| compound | system | method | remark | result |
|---|---|---|---|---|
| InGaZnO4 in a low-density amorphous state at 5.53 g/cm³ | O atom (bonded to 2 In and 1 Zn; to 3 In and 1 Zn without the defect; 3.89 Å from the defect) at an O vacancy (charge +2; the missing O was bonded to 2 In, 1 Ga and 1 Zn; nearest metals Ga at 2.0 Å, Zn at 2.0 Å, In at 2.2 Å, In at 2.7 Å and In at 2.8 Å) | DFT (r2SCAN) | not checked against measurements; a learned potential made the glass; without the cell's charged background, about 0.2 eV higher per unit of positive charge; with the core hole its sign may differ | ΔEB(O 1s, initial state) with respect to the pristine-film O average 0.26 eV; initial-state O 1s core-level shift (CLS) from the same atom's binding energy in the pristine structure 0.01 eV |
| Ru(cyclo[C(CH2CH3)CCHCHCH])(EtCp) adsorbed on Ru(10-15) | - | r2SCAN+rVV10//rev-vdW-DF2 | the same calculation in rev-vdW-DF2 missed its lab check | formation energy relative to Ru(s), CH4(g) and H2(g) 10.61 eV |
| N_O in amorphous In-Ga-Zn-O (In:Ga:Zn = 2:1:1) | in place of an O atom that was bonded to Zn at 1.92 and 2.02 Å and In at 2.09 and 2.15 Å, Fermi level at the bottom of the conduction band, with 1/2 N2 and 1/2 O2 as references | HSE06 (relaxed in HSE06) | a learned potential made the glass; not checked against measurements, and a related check on crystals missed; one site in one model | E^f (q = +1) 5.43 eV; E^f (q = 0) 4.80 eV; E^f (q = -1) 3.67 eV |
| GaN | Cu at the Ga position, charge 0, spin 1, about Cs symmetry, nucleus: Ga with 4 N at 1.94 to 1.96 Å, 3.23 Å from the atom with the most spin | hybrid DFT (HSE06) | the isotropic part lacks core polarization | A_iso(⁶⁹Ga) -20.2 MHz; anisotropic part (A∥ − a_iso)/2 of the ⁶⁹Ga hyperfine interaction 1.17 MHz |
| an isolated pair of neutral In and Au atoms | lowest electronic state found, classical scattering by the repulsive part of the potential, In striking Au at rest, by laboratory energy | scalar-relativistic r2SCAN | not checked against measurements | nuclear stopping cross-section εn at an incident energy of 158 eV 424 eV Å²; nuclear stopping cross-section εn at an incident energy of 475 eV 835 eV Å²; nuclear stopping cross-section εn at an incident energy of 1583 eV 1600 eV Å²; nuclear stopping cross-section εn at an incident energy of 4749 eV 2700 eV Å² |
| (0001) surface of β-Si3N4 with 6.0 OH and 6.0 NH groups per square nanometre | reaction Mo(cht)(CO)3 → Mo(cht)(CO)2* + CO (Mo(cht)(CO)3 = tricarbonyl(cycloheptatriene)molybdenum), at a gas pressure of 10 Pa, in a 1.50 nm² simulation cell | transition-state theory on rev-vdW-DF2//r2SCAN+rVV10 | this method missed its lab check on sticking probabilities; a higher saddle may lie on the way; the slab has a lower form | Arrhenius activation energy of the reaction from the adsorbed state at 250 °C 1.50 eV; log10 of the first-order rate constant for reaction of the adsorbed species, in s⁻¹, at 250 °C -1.9; log10 of the rate constant of the reverse reaction in s⁻¹ at 250 °C 8.3; lg of the reactive collision probability at the surface at 250 °C -14.8 |
| bare Si(100) p(2×2) surface with tilted dimers | surface Si atom (bonded to 3 Si, and to C of the adsorbate; 0.5 Å below the adsorbate-free surface's top heavy atom) beside reacted W(CO)6 (split into C5O5W (on Si) and CO (on Si)), adsorbate coverage of 0.85 per nm² | r2SCAN ΔSCF on r2SCAN+rVV10 geometries | its lab check passed, but had no case like this; other products may be lower | Si 2p3/2 core ionization energy (relative to the vacuum level of the surface with no adsorbate, calibrated using one experimental peak) 105.28 eV; ΔEB(Si 2p3/2) relative to the substrate line 1.04 eV; Si 2p3/2 CLS in the initial-state approximation, relative to the substrate peak 0.82 eV; relaxation contribution to the Si 2p3/2 chemical shift with respect to the substrate peak 0.22 eV |
| cleavage of hydrogen from surface-bound CH3OH, with CH3O and H both staying adsorbed, on NiSi2(111) terminated by silicon | - | rev-vdW-DF2 | - | O–H distance in the transition state, breaking bond 1.31 angstrom; absolute value of the transition-state imaginary frequency, frozen slab 1364 cm-1; transition-state net Bader charge of the adsorbate -0.47 e; ZPE correction to the forward barrier -0.19 eV |
| H2F3⁻-mediated Si–N bond breaking in the SiF3-NHSiH3 cluster model of silicon nitride in water | 1 M etchant, 3 more waters treated explicitly, associative channel | LC-ωPBE-D3(BJ)/SMD//B3LYP-D4 | this method missed its lab check; ωB97M-V's Si-N barriers are far below those from measured etch rates | Gibbs energy of activation at 25 °C taken as the largest increase from the reactants or any preceding minimum 43.0 kJ mol⁻¹; per-bond log10 TST rate (rate in s⁻¹) for 1 M etchant at T = 25 °C 5.3 |
| Si–Ge bond cleavage in Si(GeH3)F2-GeH3 (a cluster model of SiGe) by HF2⁻ in aqueous solution | 1 M etchant, 3 more waters treated explicitly, associative channel | ωB97M-V/C-PCM//B3LYP-D4 | this method missed its lab check; in ωB97M-V/SMD it lies below a neighboring minimum, so is no barrier from that side | relative Gibbs energy of TS1 (Si-F formation, 25 °C, separated reactants taken as zero) 18.1 kJ mol⁻¹ |
| decomposition Si2Cl6* → SiCl2SiCl3* + Cl* over Si-terminated PtSi(011), indexed with b < a < c | - | harmonic transition-state theory on optB88-vdW//rev-vdW-DF2 | the same calculation in rev-vdW-DF2 missed its lab check on barriers | lg(k_fwd/s⁻¹) at 200 °C 7.5; lg(k_fwd/s⁻¹) at 300 °C 8.3; lg(k_fwd/s⁻¹) at 400 °C 8.9; common logarithm of the rate constant of the back reaction in s⁻¹ per site, at 300 °C and unit coverages -4.8; reactive sticking coefficient at 300 °C (log10) -3.1 |
| Cl atom loss from gaseous MoCl3(NH2) to form MoCl2(NH2) | - | B2GP-PLYP-D3(BJ)//ωB97X-D3(BJ) | not checked against measurements | ΔE_diss(0 K) 3.44 eV |
| yttrium-doped ZrO2 in the polar Pca2_1 phase, Y on 6.25% of cation sites with compensating V_O on 1.56% of O sites | lattice-matched to the polar phase's (001) plane under +2% biaxial strain, own minimum-energy orientation, cation disorder from a single Zr30Y2O63 SQS | r2SCAN+rVV10 | not checked against measurements | energy relative to the polar o-phase (Pca2_1) film -13.9 meV per formula unit |
| gas-phase ion-pair formation e⁻ + Si(vinyl)F → SiF⁺ + C2H3⁻ + e⁻ | - | r2SCAN-D4//ωB97X-D3(BJ) | not checked against measurements | 0 K thermochemical limit for the reaction 10.54 eV |
| amorphous Ta2O5 film surface with an areal OH density of 4.7/nm² | reaction O-H* + Ru(EtCp)2 → O-Ru(EtCp)* + EtCpH (Ru(EtCp)2 = bis(ethylcyclopentadienyl)ruthenium) at a full inhibitor layer of (dimethylamino)trimethylsilane (bound by SiMe3(NMe2) + H* → SiC3H9* + C2H7N; 3.9 per nm²), 1.27 nm² surface unit cell | optB88-vdW//r2SCAN+rVV10 | not checked against measurements; crowded by its periodic images; from a constrained structure, not a true saddle; one patch of a glass that a learned potential made; the slab has a lower form | ETS − EIS, with the adsorbed state as initial state (IS) 6.84 eV |
| TiCl4 adsorbed on fluorinated rutile SnO2(110), with 4.7 terminal F and 4.7 bridging F per nm² | coverage 0.78 per nm², intact | r2SCAN+rVV10 | the gap nearly closes, so it's sensitive to the cell and method | net Bader charge of the adsorbate 0.10 e; VL shift upon adsorption 0.36 eV |